First-principles data

TlInI2, two-dimensional (2D) nanosheet | PET-OMAD-S (machine-learned potential) | alloy formation energy referenced to the corresponding InI and TlI sheets -1.456 meV per atom
TlIn2I3, two-dimensional (2D) nanosheet | LDA | alloy formation energy referenced to the corresponding InI and TlI sheets 0.148 meV per atom